Computed values

At the DD-RSH-CAM level, a Ni atom occupying an As lattice site in monoclinic As₂Se₃ (site 4e (3 × Se, mean bond length 2.42 Å)) (remark: this charge state isn't settled) shows a distance between Ni and its nearest neighbor Se in the -2 charge state of 2.45 Å and a nickel displacement from the lattice site in the -2 charge state of 0.37 Å.